Task: estimate the r2SCAN result for the (110) surface plane of SrPdIn3 in I4mm.
Answer: vacuum work function 3.52 eV

Q: What does r2SCAN give for the (001) surface of Ti4NbN4 in I4/m?
A: The vacuum work function is 2.91 eV.

Q: What does r2SCAN give for the (001) surface plane of ThCo2Sn2 in P4/nmm?
A: The vacuum work function is 4.35 eV.

Q: What does r2SCAN give for the (010) surface plane of Sc2Zn in Cmcm?
A: The vacuum work function is 3.69 eV.